First-principles data

DFT (PBEsol) gives the (110) face of CrSi in P4/nmm (film thickness 10.6 Å) a density of states within about 0.2 eV of the Fermi level of 0.586 states/eV per atom.
DFT (PBEsol) gives the (101) surface of Mg4NiCu in P4/mcc (4.0 Å film) (remark: doubtful) a density of states within about 0.2 eV of the Fermi level of 0.537 states/eV per atom.
HSE03 gives Ce2In in P63/mmc a density of states within about 0.2 eV of the Fermi level of 0.596 states/eV per atom, a spin polarisation near the Fermi level of 35.43 % and a largest spin moment on one atom of 1.304 μB.
DFT-LDA predicts that the (001) face of La₃GeS₂ in Immm (film thickness 12.5 Å) has a density of states within about 0.2 eV of the Fermi level of 0.373 states/eV per atom.
r2SCAN meta-GGA predicts that the (101) face of Hf₂PdH₂ in I4/mmm (film thickness 12.2 Å) has a density of states within about 0.2 eV of the Fermi level of 0.556 states/eV per atom.
HSE12s gives the (100) face of TiTa₂NbC₄ in I-4m2 (film thickness 11.0 Å) a density of states within about 0.2 eV of the Fermi level of 0.334 states/eV per atom.
r2SCAN meta-GGA predicts that Nb5Co in Cmmm has a density of states within about 0.2 eV of the Fermi level of 0.868 states/eV per atom.
DFT (PBEsol) predicts that the (110) face of V₂MoPd in P4/mmm (film thickness 10.8 Å) has a density of states within about 0.2 eV of the Fermi level of 1.068 states/eV per atom.